First-principles data

harmonic transition-state theory on RPBE//rev-vdW-DF2 run on the reaction HCl* → Cl* + H* on Si-terminated Mo3Si(110) precovered with 11.8 N per nm², 1.35 nm² cell (remark: the surface itself rearranges; the layer rearranges into a lower form than its reference; an adsorbed state may be short-lived; the layer has a lower arrangement that the search missed; counts from the reactant's rearranged layer; the top may be too high, as its layer is in a higher form than the reactant's; may include a further rebuilding of the surface; the barrier may be far too high, as the top wasn't joined to the reactant; no saddle, as the path falls straight to the products) finished: log10(kf/s⁻¹) at 200 °C = 8.3, log10(kf/s⁻¹) at 300 °C = 9.0, log10(kf/s⁻¹) at 400 °C = 9.5
RPBE//rev-vdW-DF2 run on RuOF₄ on CO-precovered Ru(0001) (7.9 CO/nm²), 1.02 nm² surface supercell (remark: the same calculation in rev-vdW-DF2 missed its lab check on clean surfaces) finished: ΔE_ads (negative for stable adsorption) = -1.09 eV, change in adsorption energy relative to the clean surface (positive = weaker binding) = 1.90 eV
harmonic transition-state theory on optB88-vdW//rev-vdW-DF2 run on elementary step Ta(CH₃)NCl₂* → Ta(CH₃)Cl₂* + N* over the nitrogen-terminated (101̄1) facet of ε-phase TaN (remark: the same calculation in rev-vdW-DF2 missed its lab check on barriers; the saddle has no imaginary mode on a rigid slab) finished: log10(kf/s⁻¹) at 200 °C = -0.8, log10(kf/s⁻¹) at 300 °C = 1.4, log10(kf/s⁻¹) at 400 °C = 2.9, log10 kb (s⁻¹ per site, unit coverages) at 300 °C = 8.0
r2SCAN+rVV10//rev-vdW-DF2 run on SiHCl₃* → SiHCl₂* + Cl* on Si-terminated C54-TiSi₂(111) with 5.9 I/nm² preadsorbed, 1.36 nm² surface supercell (remark: the same calculation in rev-vdW-DF2 missed its lab check on clean surfaces' barriers; the surface itself rearranges; an adsorbed state may be short-lived; the layer has a lower arrangement that the search missed; only an estimate, as no saddle converged) finished: Ea of the reverse step, with the products adsorbed apart as the reference = 1.54 eV
DD-PBE0 on HSE06 geometries run on rocksalt magnesium oxide, defect pair of a Na dopant on a Mg site and a vacant O site (Na_Mg–Va_O), charge 0, spin 1/2, about C4v symmetry, nucleus: Na with 5 O at 2.21 to 2.22 Å, part of the defect, 4.27 Å from the atom with the most spin (remark: the isotropic part lacks core polarization) finished: isotropic hyperfine constant A_iso of ²³Na = 42.3 MHz, anisotropic ²³Na hyperfine constant b (A∥ = a + 2b) = 6.85 MHz
r2SCAN ΔSCF on r2SCAN+rVV10 geometries run on clean In₂O₃(111) (bixbyite, space group Ia-3), I atom (in H2ISi; bonded to Si) of reacted SiH2I2 (split into H2ISi (on O) and I (on In)), surface coverage 0.56 nm⁻² (remark: not checked against measurements; other products may be lower) finished: I 3d5/2 XPS chemical shift referenced to the I atom bonded to Si in the free SiH₂I₂ molecule = -0.47 eV, initial-state term of ΔEB(I 3d5/2) relative to I attached to Si in SiH₂I₂ gas = 0.84 eV, final-state relaxation contribution to the I 3d5/2 chemical shift from iodine bonded to silicon in the free SiH₂I₂ molecule = -1.31 eV
PBEsol ΔSCF on HSE06 geometries run on HfO₂/SiO₂ gate stack on Si₀.₇₅Ge₀.₂₅(001) biaxially strained to Si, Si atom (bonded to 1 Cl at 2.07 Å, 2 Si at 2.36 to 2.43 Å and 1 Ge at 2.41 Å; bonded to the added Cl; 0.5 Å into the Si0.75Ge0.25 from the Si0.75Ge0.25/SiO2 interface at the channel's upper face) at a Si dangling bond (backed by two Si and one Ge) with added Cl (charge 0; 0.5 Å into the amorphous SiO2 from the Si0.75Ge0.25/SiO2 interface at the channel's upper face) in a stack (remark: atoms' shifts narrowly missed their lab check; one small model of the interface; the alloy is an ordered stand-in; the frozen core made Si's shifts 12% too large in test molecules) finished: Si 2p chemical shift relative to the same atom in the absence of the defect = 0.67 eV, initial-state part of the defect-induced Si 2p BE shift (same atom, with vs. without the defect) = 0.69 eV, final-state contribution to the Si 2p core-level shift relative to the same atom without the defect = -0.02 eV
DFT-HSE06 run on pseudomorphic Al0.25Ga0.75N on GaN(0001), N atom (bonded to 4 Ga at 1.91 to 1.97 Å; 2.4 Å from the defect's centre; 0.9 Å into the Al0.25Ga0.75N from the interface at the Ga face (0001) of GaN) at interstitial H (charge -1; 2.3 Å into the Al0.25Ga0.75N from the interface at the Ga face (0001) of GaN) in a stack (remark: one small model of the interface; the alloy is an ordered stand-in) finished: ground-state intrinsic atomic orbital (IAO) charge on the nitrogen atom = -0.87 e
harmonic transition-state theory on optB88-vdW//rev-vdW-DF2 run on elementary step CNH₂* → NH₂* + C* on Mo₅Si₃(110) with Si termination (remark: the same calculation in rev-vdW-DF2 missed its lab check on barriers) finished: log10(kf/s⁻¹) at 200 °C = -5.5, log10(kf/s⁻¹) at 300 °C = -2.3, log10(kf/s⁻¹) at 400 °C = 0.0, log10 kb (s⁻¹ per site, unit coverages) at 300 °C = -1.8
DD-PBE0 on HSE06 geometries run on wurtzite ZnO (space group P63mc), Cu on Zn's site next to Li on Zn's site, charge -1, spin 1/2, about Cs symmetry, nucleus: O with 3 Zn at 1.96 to 1.97 Å and 1 Cu at 2.01 Å, 2.01 Å from the atom with the most spin, mean of 2 alike (remark: the sign means little, as η is near 1) finished: electric quadrupole interaction constant eQV_zz/h of O-17 = 0.62 MHz
LAK on r2SCAN geometries run on amorphous In-Ga-O with In:Ga = 1:5, O atom (bonded to 3 Ga; 4.00 Å from the defect) at an O vacancy holding one H (charge +1; as H on metal; the missing O was bonded to 4 Ga; nearest metals Ga at 1.9 Å, Ga at 2.2 Å, Ga at 2.3 Å, Ga at 2.5 Å and Ga at 3.3 Å) (remark: such values missed their lab check; a learned potential made the glass) finished: ¹⁷O quadrupolar coupling constant C_Q = 2.52 MHz
r2SCAN-D4//ωB97X-D3(BJ) run on product complex of the gas-phase ligand exchange Cu(P(CH3)3)(acac) + SiH2Cl2 → Cu(P(CH3)3)Cl + SiH2ClOC(CH3)(CHC(CH3)(O)), singlet; acac: acetylacetonate (remark: not checked against measurements) finished: ΔH(298 K) relative to separated reactants = -77.8 kJ mol⁻¹